| Crystal | Space group | System | Theory | Lattice parameter c [Å] | ρ_calc [g cm⁻³] | ⟨dNN⟩ [Å] | Shortest Sn–neighbor distance in the first coordination shell [Å] | d_max from Sn to its first coordination shell [Å] | Strain component in the direction normal to (10-10) [%] |
|---|---|---|---|---|---|---|---|---|---|
| SnSi4 | R-3m | -1.2% biaxial strain in the (10-10) plane | DFT (PBE) | 48.99 | 3.361 | 2.393 | 2.521 | 2.596 | 0.654 |